| compound | symmetry | system | theory | result |
|---|---|---|---|---|
| TaMo₃CN | Imm2 | (100) surface plane, 8.5 Å slab | MS-PBEl | workfunction 3.9 eV |
| Hf6VCN6 | I4/mmm | - | HSE06 | enthalpy of formation -1.6 eV/atom |
| Ca₃AuIn₃Ge₂ | P31m | neutral H interstitial, 27-atom supercell, referenced to the pure elements | r2SCAN | E_form 0.5 eV |
| HfCoAl | P-62m | (10-10) surface, 5.9 Å film | HSE06 | calculated band gap 0.0 eV |